r2SCAN+rVV10 gives layered hexagonal (held flat) AlN with Mg on 16.7% of the cation sites and Zr on 16.7% of the cation sites (clamped to the wurtzite phase's (0001) plane at +3% biaxial strain, one quasi-random Al32Mg8Zr8N48 cell) a mean Bader net atomic charge on aluminum of 2.51 e, a mean Bader net atomic charge on magnesium of 1.70 e, a mean Bader net atomic charge on zirconium of 2.29 e and a mean Bader net atomic charge on nitrogen of -2.34 e.